[r2SCAN] intermetallic Pt2AuSn4 (R-3m, no. 166): volume = 22.1 Å³ per atom